{"compound": "methyl-functionalized amorphous SiO₂ (model of SiOCH) with 2.8 Si-CH₃/nm² and 1.4 OH/nm²", "system": "reaction O-[C3H9Si]* + MoCl5 → O-MoCl4* + [C3H9Si]Cl at a full inhibitor layer of (dimethylamino)trimethylsilane (bound by SiMe3(NMe2) + H* → SiC3H9* + C2H7N; 0.7 per nm²), A = 1.45 nm², P = 10 Pa", "method": "transition-state theory on r²SCAN+rVV10", "remark": "not checked against measurements; one patch of a glass that a learned potential made; the slab may have a lower form; with estimated vibrations", "log10 of the net rate per site in s⁻¹, ignoring competing reactions (250 °C)": -14.1, "log10 of the net rate per site in s⁻¹, ignoring competing reactions (400 °C)": -11.2, "log10 of the net rate per site in s⁻¹, ignoring competing reactions (550 °C)": -9.3}
{"compound": "bare Ru(0001)", "system": "reaction [C4H10O3P]H* + Ru(EtCp)(dmpd) → [C4H10O3P]Ru(EtCp)* + Hdmpd (Ru(EtCp)(dmpd) = (2,4-dimethylpentadienyl)(ethylcyclopentadienyl)ruthenium) at a full inhibitor layer of butylphosphonic acid (bound by BuPO3H2 → PC4H10O3* + ½ H2; 5.7 per nm²), less one molecule per cell,, 1.57 nm² cell, gas at 10 Pa", "method": "transition-state theory on rev-vdW-DF2//r²SCAN+rVV10", "remark": "not checked against measurements; from a constrained structure, not a true saddle; the final products' energy is unknown; the reference layer relaxed to a lower form; with estimated vibrations", "log10 of the net rate per site in s⁻¹, ignoring competing reactions (150 °C)": -46.4, "log10 of the net rate per site in s⁻¹, ignoring competing reactions (250 °C)": -37.7, "log10 of the net rate per site in s⁻¹, ignoring competing reactions (350 °C)": -31.8}
{"compound": "a-HfO₂ slab with 6.7 surface OH per nm²", "system": "reaction [C6H6N]* + Hf(MeCp)2Me(OMe) → Me* + [C6H6N]Hf(MeCp)2(OMe) (Hf(MeCp)2Me(OMe) = methoxo(methyl)bis(methylcyclopentadienyl)hafnium) at a full inhibitor layer of aniline (bound by aniline + OH* → C6H6N* + H2O; 4.2 per nm²), A = 1.19 nm², P = 10 Pa", "method": "transition-state theory on optB88-vdW//r²SCAN+rVV10", "remark": "not checked against measurements; a higher saddle may lie on the way; from a constrained structure, not a true saddle; one patch of a glass that a learned potential made; with estimated vibrations", "log10 of the net rate per site in s⁻¹, ignoring competing reactions (150 °C)": -23.7, "log10 of the net rate per site in s⁻¹, ignoring competing reactions (250 °C)": -19.9, "log10 of the net rate per site in s⁻¹, ignoring competing reactions (350 °C)": -17.4}
{"compound": "amorphous Si₃N₄ surface with 4.3 NH₂ nm⁻² and 4.3 NH nm⁻²", "system": "reaction Mo(CO)6 → Mo(CO)5* + CO at a full inhibitor layer of acetylacetone (enol) (bound by Hacac + NH2* → C5H7O2* + NH3; 3.4 per nm²), less one molecule per cell,, A = 1.16 nm², P = 10 Pa", "method": "transition-state theory on optB88-vdW//r²SCAN+rVV10", "remark": "not checked against measurements; from a constrained structure, not a true saddle; its edge-sharing tetrahedra may be unusually reactive; one patch of a glass that a learned potential made; the slab has a lower form; with estimated vibrations", "log10 of the net rate per site in s⁻¹, ignoring competing reactions (150 °C)": -14.2, "log10 of the net rate per site in s⁻¹, ignoring competing reactions (250 °C)": -11.6, "log10 of the net rate per site in s⁻¹, ignoring competing reactions (350 °C)": -9.7}
{"compound": "clean (110) surface of tungsten", "system": "reaction [O]* + HfCp(NMe2)3 → NMe2* + [O]Hf(C5H5)(NMe2)2 (HfCp(NMe2)3 = (cyclopentadienyl)tris(dimethylamido)hafnium) at a full inhibitor layer of butanoic acid (bound by nPrCOOH → C4H7O* + O* + ½ H2; 4.0 per nm²), A = 1.48 nm², P = 10 Pa", "method": "transition-state theory on r²SCAN+rVV10", "remark": "not checked against measurements; from a constrained structure, not a true saddle; the final products' energy is unknown; with estimated vibrations", "log10 of the net rate per site in s⁻¹, ignoring competing reactions (150 °C)": -42.0, "log10 of the net rate per site in s⁻¹, ignoring competing reactions (250 °C)": -35.3, "log10 of the net rate per site in s⁻¹, ignoring competing reactions (350 °C)": -30.8}
{"compound": "amorphous Al2O3 with 7.2 OH per nm², carrying the product of O-H* + RuO4 → O-RuO3(OH)*", "system": "reaction RuO3(OH)* + H2 → (RuO3(OH)·H2)* (with its H-H bond parted), A = 1.11 nm², P = 10 Pa", "method": "transition-state theory on optB88-vdW//r²SCAN+rVV10", "remark": "not checked against measurements; one patch of a glass that a learned potential made; the slab has a lower form", "log10 of the net rate per site in s⁻¹, ignoring competing reactions (150 °C)": 1.9, "log10 of the net rate per site in s⁻¹, ignoring competing reactions (250 °C)": 2.1, "log10 of the net rate per site in s⁻¹, ignoring competing reactions (350 °C)": 2.3, "log10 of the net rate per site in s⁻¹, ignoring competing reactions (450 °C)": 2.4}
{"compound": "bare TiN(100)", "system": "reaction Ru(dmbd)(CO)3 → Ru(dmbd)(CO)2* + CO* (Ru(dmbd)(CO)3 = tricarbonyl(2,3-dimethylbutadiene)ruthenium) at a full inhibitor layer of aniline (bound by aniline → C6H6N* + ½ H2; 4.5 per nm²), 1.78 nm² cell, gas at 10 Pa", "method": "transition-state theory on rev-vdW-DF2//r²SCAN+rVV10", "remark": "not checked against measurements; from a constrained structure, not a true saddle; its electronic state is in doubt; the final products' energy is unknown; the inhibitors move aside, over an unknown barrier; with estimated vibrations", "log10 of the net rate per site in s⁻¹, ignoring competing reactions (150 °C)": -49.4, "log10 of the net rate per site in s⁻¹, ignoring competing reactions (250 °C)": -40.5, "log10 of the net rate per site in s⁻¹, ignoring competing reactions (350 °C)": -34.4}